Formula  Case  Functional  Remark  IR band intensity per simulation cell (electric field along the surface normal) [km/mol]
β-Si3N4(0001) surface terminated with 6.0 NH2 and 6.0 NH per nm²  band of the scissor of NH2 bonded to Si (3 modes per cell) at the reacting site before the step N-H* + HfCp(NMe2)3 → N-Hf(C5H5)(NMe2)2* + HNMe2, 1.5 nm² cell  rev-vdW-DF2  not checked against measurements  85
H-terminated Si(110) (apart from the reaction site)  band of the bend of SiH bonded to three Si (4 modes per cell) at the reacting site after the step SiH2Cl* → SiH* + HCl(g) (at two bonded surface atoms (Si-SiH2Cl and Si-H)), 1.3 nm² cell  rev-vdW-DF2  not checked against measurements; the product may have lower forms  1.4
alpha-cristobalite SiO2 (101) surface carrying 4.9 × 10¹⁴ single silanols/cm²  band of the Si-O stretch of OH bonded to Si (mixed with the motion of the slab's own bonds; the lower in wavenumber of 2 such; one mode per cell) at the reacting site after the step O-H* + SiPh(OMe)3 → O-SiPh(OMe)2* + MeOH, 1.6 nm² cell  DFT-PBEsol  not checked against measurements; the product may have lower forms  110
hydroxylated m-HfO2(001) with 7.6 bridging OH/nm²  band of the skeletal bend at Hf bonded to three Cl and three O (mixed with the bend of OH bonded to three Hf; antisymmetric Hf-O stretch of O bonded to three Hf; one mode per cell) at the reacting site after the step O-H* + HfCl4 → O-HfCl3* + HCl, 1.1 nm² cell  r2SCAN+rVV10  not checked against measurements; the product may have lower forms; less sure, as it couples to atoms that were held  7.3
H-terminated Ge(110) (apart from the reaction site)  band of the wag of SiH2 bonded to Ge and Si (one mode per cell) at the reacting site after the step Si2H6(g) → Si2H5* + H* (at two bonded surface atoms (bare Ge and bare Ge)), 1.4 nm² cell  r2SCAN+rVV10  not checked against measurements; this method's intensities are noisy on Si and Ge, and weak ones by twofold or more; the product may have lower forms  65